Crystal; Symmetry; Case; Functional; Theoretical VBM–CBM gap [eV]
Li-Mg-Ir-Sn compound LiMgIr4Sn4; Pmm2; (001) biaxial strain, ε_∥ = +1.5%, ε_⊥ = 0; GGA-PBEsol; 0.00
titanium cadmium chloride Ti2CdCl4; C2/m; -; HSE; 0.00